{"compound": "trigonal WTiCo8Al2", "space_group": "#156", "method": "PET-OMat-S (machine-learned potential)", "elastic constant C44 [GPa]": 54.50, "Poisson's ratio (Hill average)": 0.317, "longitudinal speed of sound in a polycrystal [km/s]": 5.612, "transverse speed of sound in a polycrystal [km/s]": 2.903, "elastic Debye temperature [K]": 422.3}
{"compound": "tetragonal MnFeNi6", "space_group": "#123", "system": "[110]–[001] shear strain: +1.2%", "method": "PBEsol", "net moment [μB per atom]": 1.20}
{"compound": "TaRh5", "space_group": "Cmmm", "system": "+0.5% biaxial strain in the (010) plane", "method": "HSE06", "density of states within about 0.2 eV of the Fermi level [states/eV per atom]": 0.492, "energy relative to the unstrained cell [meV/atom]": 1.007, "mean in-plane stress, positive in tension [GPa]": 2.246}
{"compound": "monoclinic TaSn2S4Se2", "space_group": "#12", "method": "HSE06", "remark": "doubtful: it includes the strain energy of another functional's geometry", "energy of formation [eV per atom]": -0.54}
{"compound": "orthorhombic CrCo2", "space_group": "#62", "method": "PBEsol", "bulk modulus [GPa]": 294}
{"compound": "hexagonal NaInAsH", "space_group": "#186", "method": "PBEsol", "elastic constant C13 [GPa]": 16.90, "elastic constant C33 [GPa]": 28.41, "elastic constant C44 [GPa]": 17.31, "Poisson's ratio (Hill average)": 0.234, "longitudinal speed of sound in a polycrystal [km/s]": 3.614, "transverse speed of sound in a polycrystal [km/s]": 2.130}
{"compound": "tetragonal Ca3Cr2O7", "space_group": "#139", "method": "PBEsol+DMFT", "remark": "not the ground state", "largest lasting moment of a d shell in the paramagnet [μB]": 1.671, "largest instantaneous moment of a d shell [μB]": 2.252, "mass enhancement of the quasiparticles": 3.337}
{"compound": "YRh2P2", "space_group": "P4/nmm", "method": "PET-OMat-S (machine-learned potential)", "volume [Å³ per atom]": 16.1}
{"compound": "monoclinic Hf2V2C3", "space_group": "#12", "method": "vdW-DF3-opt1", "density of states within about 0.2 eV of the Fermi level [states/eV per atom]": 0.415}
{"compound": "orthorhombic Ru2AgCu3", "space_group": "#38", "method": "r2SCAN+SOC", "volume [Å³ per atom]": 13.4}
{"compound": "triclinic C12H16Cl2AgN4O8", "space_group": "#2", "method": "r2SCAN+D3(BJ)", "remark": "doubtful: two programs disagree under rVV10", "calculated band gap [eV]": 0.00}
{"compound": "monoclinic Mg4La4N4SO3", "space_group": "#8", "system": "+1.5% isotropic strain within the (001) plane", "method": "PBEsol0", "calculated smallest direct gap [eV]": 2.578}